Calculations on antipolar orthorhombic (Pbca) HfO2 with Tm on 6.25% of the cation sites and compensating vacancies on 1.56% of the O sites (stress-free, one quasi-random Hf30Tm2O63 cell) with HSE06 on r2SCAN+rVV10 geometries (remark: not checked against measurements) yield a relative energy with respect to the ferroelectric Pca2_1 phase of -9.1 meV per formula unit.
With DFT-r2SCAN, we obtain for m-phase Hf₀.₇₅Zr₀.₂₅O₂ (P21/c), uncompensated V_O site fraction 6.25% (fully relaxed Hf₂₄Zr₈O₆₀ supercell, one special quasi-random structure) (remark: not checked against measurements) a relative energy with respect to the ferroelectric Pca2_1 phase of -42.0 meV per formula unit.